Q: What does PBE give for YSc₆InN₈ (space group Pmm2) (+1.5% biaxial strain in the (001) plane, other dimensions held)?
A: The mh* (harmonic average over directions) is 0.403 mₑ, the strain energy per atom is 7.360 meV/atom and the mean in-plane stress (negative in compression) is 6.527 GPa.

Task: estimate the PBE result for HfSi2N4 (space group R3m) (remark: doubtful).
Answer: mh* (harmonic average over directions) 1.240 mₑ

Q: What does PBEsol give for cesium auride (space group Pm3̄m)?
A: The mh* (harmonic average over directions) is 0.106 mₑ.

Q: What does RPBE give for lanthanum zirconate pyrochlore (+4.5% uniaxial strain along [001], other dimensions held) (remark: doubtful)?
A: The mh* (harmonic average over directions) is 0.823 mₑ.

Task: estimate the PBE result for In₄GaP₄As (space group Cm) (+1% biaxial strain in the (001) plane).
Answer: mh* (harmonic average over directions) 0.104 mₑ

Q: What does PBEsol give for an isolated sheet of Ge₂SbScSe₅ (-2% biaxial strain in its plane) (remark: doubtful)?
A: The mh* (harmonic average over directions) is 0.205 mₑ.

Q: What does PBEsol give for corundum-type Mg₄Ta₂O₉ (space group P3̄c1) (+2.4% biaxial strain in the (11-20) plane)?
A: The mh* (harmonic average over directions) is 1.180 mₑ, the strain energy per atom is 10.22 meV/atom and the mean in-plane stress (negative in compression) is 6.415 GPa.

Q: What does PBEsol give for 6H-ZnSe (space group P63mc) (-1.5% uniaxial strain along [1-100])?
A: The mh* (harmonic average over directions) is 0.244 mₑ, the strain energy per atom is 1.369 meV/atom and the uniaxial stress σ (positive in tension) is -1.177 GPa.
When unstrained ZnSe (zincblende, F-43m) is measured, the hole mass is 0.6 m_e.

Q: What does PBEsol give for KCoO₂ (space group Cmme) (+2% biaxial strain in the (110) plane) (remark: doubtful)?
A: The mh* (harmonic average over directions) is 1.044 mₑ.

Task: estimate the PBEsol result for Sc3GaAl2N6 (space group Amm2) (-2.4% biaxial strain in the (100) plane).
Answer: mh* (harmonic average over directions) 0.400 mₑ, strain energy per atom 17.54 meV/atom and mean in-plane stress (negative in compression) -10.31 GPa

Q: What does RPBE give for Sc₂Y₃In₃O₁₂ (space group R3) (remark: doubtful)?
A: The mh* (harmonic average over directions) is 3.140 mₑ.

Task: estimate the PBEsol result for Sc₄AlGaN₆ (space group P4/nmm) (+1.5% biaxial strain in the (100) plane, other dimensions held) (remark: doubtful: the gap is so narrow that the bands may be inverted).
Answer: mh* (harmonic average over directions) 0.346 mₑ